Computed values

r²SCAN run on AlZn2CuNb2 (space group Cmcm, no. 63) finished: mean E_vac for a set of vacancies = 2.45 eV
r²SCAN run on NiCo2Nb2TiSi3 (space group P2_1/c, no. 14) finished: mean E_vac for a set of vacancies = 2.61 eV
r²SCAN run on Zr5ZnSb3 (space group P63/mcm) finished: mean E_vac for a set of vacancies = 1.74 eV
r²SCAN run on Al2Os2Tm3Ho5 (space group F-43m, no. 216) finished: mean E_vac for a set of vacancies = 1.66 eV
r²SCAN run on Ru4Si3 (space group Pnma, no. 62) finished: mean E_vac for a set of vacancies = 1.23 eV
r²SCAN run on TaScGe (space group Pnma, no. 62) finished: mean E_vac for a set of vacancies = 2.55 eV
r²SCAN run on Al3CoZr2 (space group P6_3/mmc, no. 194) finished: mean E_vac for a set of vacancies = 2.39 eV
r²SCAN run on Zr3Ge5 (space group Cmcm, no. 63) finished: mean E_vac for a set of vacancies = 0.93 eV
r²SCAN run on ruthenium monosilicide (space group Pnma, no. 62) finished: mean E_vac for a set of vacancies = 2.53 eV
r²SCAN run on Mn2YGe2 (space group I4/mmm, no. 139) finished: mean E_vac for a set of vacancies = 1.27 eV
r²SCAN run on AlZr (space group P4/mmm, no. 123) finished: mean E_vac for a set of vacancies = 1.82 eV
r²SCAN run on ThSmGe2 (space group I4_1/amd, no. 141) finished: mean E_vac for a set of vacancies = 2.34 eV
r²SCAN run on Ca5Sb3 (space group P6_3/mcm, no. 193) finished: mean E_vac for a set of vacancies = 1.12 eV
r²SCAN run on TiAl2Ge (space group I4/mmm) finished: mean E_vac for a set of vacancies = 0.75 eV
r²SCAN run on Nb2WSi2 (space group P4/mbm) finished: mean E_vac for a set of vacancies = 1.64 eV
r²SCAN run on V3Ni (space group Pm-3n) finished: mean E_vac for a set of vacancies = 2.70 eV